DFT results

Formula, Space group, Case, Functional, Remark, Result
Pb2CdS2Se, Cm, "biaxial ε_∥ = +3%, (001) plane", mBEEF, -, strain-induced change in total energy 6.425 meV/atom; mean in-plane normal stress in the tension-positive convention 1.201 GPa
CsKRb2Mg4P4, I4mm, "biaxial ε_∥ = +2%, (100) plane", LDA, -, strain-induced change in total energy 4.310 meV/atom; mean in-plane normal stress in the tension-positive convention 1.276 GPa
tetragonal scheelite bismuth vanadium tetraoxide, -, "biaxial ε_∥ = +3%, (110) plane", PBEsol, -, strain-induced change in total energy 13.91 meV/atom; mean in-plane normal stress in the tension-positive convention 5.624 GPa
CaZrPbO5, P-1, -1.2% uniaxial deformation along [100], PET-OMAD-S (machine-learned potential), -, strain-induced change in total energy 0.836 meV/atom; longitudinal stress in uniaxial tension (+) or compression (−) -1.593 GPa
Mg4ZnO5, R-3m, "biaxial ε_∥ = -1.6%, (0001) plane", PBEsol, -, strain-induced change in total energy 6.116 meV/atom; mean in-plane normal stress in the tension-positive convention -6.514 GPa
GeSiC2, P-4m2, "biaxial ε_∥ = +1%, (001) plane", PBEsol, -, strain-induced change in total energy 2.547 meV/atom; mean in-plane normal stress in the tension-positive convention 3.818 GPa
Mg2CdHg4S7, R3m, "+1.5% biaxial strain parallel to (0001), zero out-of-plane strain", AM05, -, strain-induced change in total energy 4.552 meV/atom; mean in-plane normal stress in the tension-positive convention 1.885 GPa
YInO3, Pnma, +3% biaxial strain in the (001) plane, r²SCAN, -, strain-induced change in total energy 18.77 meV/atom; mean in-plane normal stress in the tension-positive convention 7.462 GPa
Cu2ZnHfS4, I-42m, "+1.6% biaxial strain parallel to (001), zero out-of-plane strain", PBEsol, -, strain-induced change in total energy 5.543 meV/atom; mean in-plane normal stress in the tension-positive convention 2.790 GPa
ferroelectric LiTaO3, R3c, +4.5% biaxial strain in the (0001) plane, r²SCAN, -, strain-induced change in total energy 28.86 meV/atom; mean in-plane normal stress in the tension-positive convention 9.303 GPa
zinc silicon nitride, I-42d, "biaxial ε_∥ = +1%, (001) plane", PBEsol, -, strain-induced change in total energy 1.526 meV/atom; mean in-plane normal stress in the tension-positive convention 2.675 GPa
Ga3AlN4, I-42m, "uniaxial [001] strain of -4.5%, laterally clamped", r²SCAN, -, strain-induced change in total energy 21.46 meV/atom; longitudinal stress in uniaxial tension (+) or compression (−) -13.50 GPa
L10 NiFe, -, "biaxial ε_∥ = +0.5%, (110) plane", EAM (force field), -, strain-induced change in total energy 0.781 meV/atom; mean in-plane normal stress in the tension-positive convention 2.350 GPa
2H-MoTe2, P63/mmc, -0.5% uniaxial strain along [0001], r2SCAN+rVV10, -, strain-induced change in total energy 0.125 meV/atom; longitudinal stress in uniaxial tension (+) or compression (−) -0.216 GPa
bct elemental silicon, I4/mmm, +1.5% uniaxial deformation along [001], spline MEAM (force field), -, strain-induced change in total energy 2.282 meV/atom; longitudinal stress in uniaxial tension (+) or compression (−) 2.320 GPa
MgB2GeN4, I-42m, +1.2% uniaxial deformation along [100], rev-vdW-DF2, -, strain-induced change in total energy 0.836 meV/atom; longitudinal stress in uniaxial tension (+) or compression (−) 2.863 GPa
LiInSSe, I212121, -1.5% uniaxial deformation along [100], r²SCAN, -, strain-induced change in total energy 0.413 meV/atom; longitudinal stress in uniaxial tension (+) or compression (−) -0.353 GPa
InGeS3, C2/m, -1% biaxial strain in the (001) plane, rVV10, -, strain-induced change in total energy 0.825 meV/atom; mean in-plane normal stress in the tension-positive convention -0.560 GPa
anatase (titanium(IV) oxide), -, "biaxial ε_∥ = +1%, (100) plane", PBEsol, -, strain-induced change in total energy 1.809 meV/atom; mean in-plane normal stress in the tension-positive convention 2.779 GPa
hexagonal-diamond germanium, P63/mmc, "biaxial ε_∥ = +1.6%, (0001) plane", GFN1-xTB (tight binding), -, strain-induced change in total energy 5.343 meV/atom; mean in-plane normal stress in the tension-positive convention 2.156 GPa
RuAl2, I4/mmm, -2.25% uniaxial deformation along [110], HSEsol, -, strain-induced change in total energy 7.760 meV/atom; longitudinal stress in uniaxial tension (+) or compression (−) -8.071 GPa
WCo3Al2, P4/mmm, "+1.5% biaxial strain parallel to (001), zero out-of-plane strain", EAM (force field), doubtful: it relaxed to a cell whose proportions differ from the given one's by over 8%, strain-induced change in total energy 5.488 meV/atom; mean in-plane normal stress in the tension-positive convention 4.159 GPa
half-Heusler TiIrSb, F-43m, +1.2% uniaxial strain along [110], r²SCAN, -, strain-induced change in total energy 1.585 meV/atom; longitudinal stress in uniaxial tension (+) or compression (−) 2.323 GPa
InGa4PAs4, R3m, "biaxial ε_∥ = -0.75%, (0001) plane", PBEsol, -, strain-induced change in total energy 1.240 meV/atom; mean in-plane normal stress in the tension-positive convention -1.156 GPa
AlIn3P4, P-43m, -3% uniaxial strain along [111], PBEsol, -, strain-induced change in total energy 7.752 meV/atom; longitudinal stress in uniaxial tension (+) or compression (−) -3.401 GPa
Ag2Sc2S3Se, C2, "biaxial ε_∥ = +1%, (001) plane", PBEsol, -, strain-induced change in total energy 0.632 meV/atom; mean in-plane normal stress in the tension-positive convention 0.427 GPa
BaSrTe2, P4/mmm, -2% uniaxial deformation along [001], WC, -, strain-induced change in total energy 4.511 meV/atom; longitudinal stress in uniaxial tension (+) or compression (−) -1.943 GPa
R-Nb2O5, C2/m, -1% uniaxial strain along [010], TM, -, strain-induced change in total energy 1.017 meV/atom; longitudinal stress in uniaxial tension (+) or compression (−) -2.123 GPa
NaLiRaSnSe4, I-4, +1.2% uniaxial deformation along [001], r²SCAN, -, strain-induced change in total energy 0.385 meV/atom; longitudinal stress in uniaxial tension (+) or compression (−) 0.334 GPa
HfZrN2O, I4mm, +1% uniaxial deformation along [110], r²SCAN, -, strain-induced change in total energy 1.251 meV/atom; longitudinal stress in uniaxial tension (+) or compression (−) 2.416 GPa
B-type scandium sesquioxide, C2/m, -0.75% uniaxial deformation along [001], PBEsol, -, strain-induced change in total energy 0.589 meV/atom; longitudinal stress in uniaxial tension (+) or compression (−) -2.357 GPa
Mg2PN3, Cmc21, -1% biaxial strain in the (100) plane, PET-OMat-S (machine-learned potential), -, strain-induced change in total energy 1.853 meV/atom; mean in-plane normal stress in the tension-positive convention -2.585 GPa